Q: What does PBEsol+D3 give for cubic perovskite AlBiO3 (space group Pm-3m) (at a pressure of 10 GPa)?
A: The electron band mass is 0.18 mₑ.

Q: What does DFT (PBE) give for YScGaN3 (space group P3m1)?
A: The electron band mass is 0.35 mₑ.

Q: What does DFT-LDA give for LiBiO2 (space group P4mm)?
A: The electron band mass is 0.69 mₑ.

Q: What does DFT (PBEsol) give for anhydrite (CaSO4) (space group Cmcm) (-0.8% biaxial strain in the (001) plane)?
A: The electron band mass is 0.52 mₑ.

Q: What does PBEsol+D3(BJ) give for GaB3N2P2 (space group Pmm2)?
A: The electron band mass is 0.44 mₑ.

Q: What does DFT (PBEsol) give for YHfNO2 (space group Pmma)?
A: The electron band mass is 0.43 mₑ.

Q: What does DFT (PBEsol) give for ordered ZnS0.8Te0.2 (space group I-4m2) (+1% isotropic strain within the (001) plane)?
A: The electron band mass is 0.14 mₑ.

Task: estimate the r2SCAN meta-GGA result for Mg2GeO4 (space group P-3m1) (uniaxial [11-20] strain of -0.8%).
Answer: electron band mass 0.40 mₑ

Task: estimate the PBE+D3(BJ) result for spinel CdIn2O4.
Answer: electron band mass 0.15 mₑ

Task: estimate the DFT (PBE) result for CSi3O8 (space group Fmm2).
Answer: electron band mass 0.60 mₑ

Task: estimate the DFT (PBEsol) result for CsTlI2 (space group P-3m1).
Answer: electron band mass 0.36 mₑ

Q: What does DFT (PBEsol) give for cubic BaTiO3 (space group Pm-3m) (-1.5% isotropic strain within the (110) plane)?
A: The electron band mass is 0.55 mₑ.
As measured, unstrained BaTiO3 (phase not stated) has an electron mass of 10 m_e (smallest effective mass, slightly oxygen-deficient).

Q: What does DFT (PBEsol) give for YSc2InN4 (space group Cm) (uniaxial [100] strain of +0.5%) (remark: doubtful)?
A: The electron band mass is 0.41 mₑ.

Q: What does WC give for GaYO3 (space group P3m1)?
A: The electron band mass is 0.27 mₑ.

Task: estimate the DFT (PBEsol) result for ordered Ge0.25Si0.75 (space group R3m) (uniaxial [0001] strain of -1.2%).
Answer: electron band mass 0.28 mₑ

Task: estimate the GFN1-xTB (tight binding) result for ordered WS0.5Se1.5 (space group C2/m) (+3% shear, axes [010] and [100]) (remark: doubtful).
Answer: electron band mass 0.61 mₑ